Simulation summary

Q: What does a mean-field microkinetic model on rev-vdW-DF2 (worse than guessing on published processes) give for thermal Rh ALD on Rh(111) (Rh(hfac)(CO)₂/purge/CH₃CH₂OH/purge) (doses: 10 Pa for 2 s then 100 Pa for 10 s, with 5 s purges, hfac: hexafluoroacetylacetonate) (remark: this model missed its lab check; the model has no sink for the precursor's carbon, so any that stays limits growth; no growth of Rh; that may be false, as this functional puts deposition too far uphill; not yet steady)?
A: The net Rh gain per ALD cycle at a substrate temperature of 300 °C is 0.012 atoms/nm².